Computed values

formula; space group; system; theory; remark; result
InBi2YO6; P2_1/c, monoclinic; holes in the valence band; r²SCAN + spin-orbit coupling; -; "Seebeck coefficient at 600 K (doping 1e+18 per cm³) 796 μV/K; Seebeck coefficient at 600 K (doping 1e+19 per cm³) 598 μV/K; Seebeck coefficient at 600 K (doping 1e+20 per cm³) 399 μV/K; Seebeck coefficient at 600 K (doping 1e+21 per cm³) 201 μV/K"
GaVO4 (gallium vanadate); C2/m, monoclinic; n-type carriers; r²SCAN + spin-orbit coupling; -; "Seebeck coefficient at 600 K (doping 1e+18 per cm³) -839 μV/K; Seebeck coefficient at 600 K (doping 1e+19 per cm³) -641 μV/K; Seebeck coefficient at 600 K (doping 1e+20 per cm³) -442 μV/K; Seebeck coefficient at 600 K (doping 1e+21 per cm³) -243 μV/K"
MgBi2Te4; R-3m, rhombohedral; holes in the valence band; r²SCAN + spin-orbit coupling; The undoped crystal's own electrons and holes change the coefficient by 10 μV/K or more up to 10¹⁹ per cm³ at 600 K and up to 10²⁰ at 900 K, and the second set's often at heavier doping and lower temperature too. Those values, of which some even have their sign reversed, hang on the gap, and on giving electrons and holes the same relaxation time. r2SCAN usually makes a gap too narrow. HSE06 gives these bands a gap of 0.32 eV; "Seebeck coefficient at 600 K (doping 1e+18 per cm³) -22 μV/K; Seebeck coefficient at 600 K (doping 1e+19 per cm³) 262 μV/K; Seebeck coefficient at 600 K (doping 1e+20 per cm³) 169 μV/K; Seebeck coefficient at 600 K (doping 1e+21 per cm³) 115 μV/K"
Zn4NaAs3; R-3m, rhombohedral; n-type carriers; r²SCAN + spin-orbit coupling; The undoped crystal's own electrons and holes change the coefficient by 10 μV/K or more up to 10¹⁹ per cm³ at 600 K and up to 10¹⁹ at 900 K, and the second set's often at heavier doping and lower temperature too. Those values hang on the gap, and on giving electrons and holes the same relaxation time. r2SCAN usually makes a gap too narrow. HSE06 gives these bands a gap of 0.66 eV; "Seebeck coefficient at 600 K (doping 1e+18 per cm³) -258 μV/K; Seebeck coefficient at 600 K (doping 1e+19 per cm³) -377 μV/K; Seebeck coefficient at 600 K (doping 1e+20 per cm³) -218 μV/K; Seebeck coefficient at 600 K (doping 1e+21 per cm³) -63 μV/K"
Bi3O4F; P2/c, monoclinic; holes in the valence band; r²SCAN + spin-orbit coupling; -; "Seebeck coefficient at 600 K (doping 1e+18 per cm³) 686 μV/K; Seebeck coefficient at 600 K (doping 1e+19 per cm³) 488 μV/K; Seebeck coefficient at 600 K (doping 1e+20 per cm³) 290 μV/K; Seebeck coefficient at 600 K (doping 1e+21 per cm³) 101 μV/K"
YCuS2; P212121; holes; HSE06 + spin-orbit coupling; -; "Seebeck coefficient at 600 K (doping 1e+18 per cm³) 669 μV/K; Seebeck coefficient at 600 K (doping 1e+19 per cm³) 472 μV/K; Seebeck coefficient at 600 K (doping 1e+20 per cm³) 281 μV/K; Seebeck coefficient at 600 K (doping 1e+21 per cm³) 128 μV/K"
C7H7MgNO6; C2/c, monoclinic; holes in the valence band; r²SCAN + spin-orbit coupling; The holes are so heavy that they may hop rather than move in bands, which the calculation assumes; "Seebeck coefficient at 600 K (doping 1e+18 per cm³) 792 μV/K; Seebeck coefficient at 600 K (doping 1e+19 per cm³) 594 μV/K; Seebeck coefficient at 600 K (doping 1e+20 per cm³) 396 μV/K; Seebeck coefficient at 600 K (doping 1e+21 per cm³) 199 μV/K"
InAuO2; R-3m, rhombohedral; holes in the valence band; HSE06 + spin-orbit coupling; -; "Seebeck coefficient at 600 K (doping 1e+18 per cm³) 764 μV/K; Seebeck coefficient at 600 K (doping 1e+19 per cm³) 566 μV/K; Seebeck coefficient at 600 K (doping 1e+20 per cm³) 370 μV/K; Seebeck coefficient at 600 K (doping 1e+21 per cm³) 186 μV/K"
AlErGe; Cmcm, orthorhombic; holes in the valence band; r²SCAN + spin-orbit coupling; The undoped crystal's own electrons and holes change the coefficient by 10 μV/K or more up to 10²¹ per cm³ at 300 K, up to 10²¹ at 600 K and up to 10²¹ at 900 K, and the second set's often at heavier doping and lower temperature too. Those values hang on the overlap, and on giving electrons and holes the same relaxation time. r2SCAN can close a real gap; "Seebeck coefficient at 600 K (doping 1e+18 per cm³) 11 μV/K; Seebeck coefficient at 600 K (doping 1e+19 per cm³) 11 μV/K; Seebeck coefficient at 600 K (doping 1e+20 per cm³) 11 μV/K; Seebeck coefficient at 600 K (doping 1e+21 per cm³) 11 μV/K"
CsHSi2O5; Pnma, orthorhombic; holes in the valence band; HSE06 + spin-orbit coupling; The holes are so heavy that they may hop rather than move in bands, which the calculation assumes; "Seebeck coefficient at 600 K (doping 1e+18 per cm³) 800 μV/K; Seebeck coefficient at 600 K (doping 1e+19 per cm³) 602 μV/K; Seebeck coefficient at 600 K (doping 1e+20 per cm³) 403 μV/K; Seebeck coefficient at 600 K (doping 1e+21 per cm³) 205 μV/K"
Bi2O2Te (bismuth oxytelluride); I4/mmm, tetragonal; n-type carriers; r²SCAN + spin-orbit coupling; The undoped crystal's own electrons and holes change the coefficient by 10 μV/K or more up to 10¹⁹ per cm³ at 300 K, up to 10²⁰ at 600 K and up to 10²⁰ at 900 K, and the second set's often at heavier doping and lower temperature too. Those values, of which some even have their sign reversed, hang on the overlap, and on giving electrons and holes the same relaxation time. r2SCAN can close a real gap. HSE06 gives these bands a gap of 0.05 eV; "Seebeck coefficient at 600 K (doping 1e+18 per cm³) -4 μV/K; Seebeck coefficient at 600 K (doping 1e+19 per cm³) -10 μV/K; Seebeck coefficient at 600 K (doping 1e+20 per cm³) -63 μV/K; Seebeck coefficient at 600 K (doping 1e+21 per cm³) -42 μV/K"
BeAg2GeSe4; I-4, tetragonal; n-type carriers; r²SCAN + spin-orbit coupling; -; "Seebeck coefficient at 600 K (doping 1e+18 per cm³) -362 μV/K; Seebeck coefficient at 600 K (doping 1e+19 per cm³) -190 μV/K; Seebeck coefficient at 600 K (doping 1e+20 per cm³) -115 μV/K"